PdInBi (F-43m) / DFT (r2SCAN) / volume per atom 24 Å3/atom
Li2CrTc3O8 (R3m) / r2SCAN+U / volume per atom 10 Å3/atom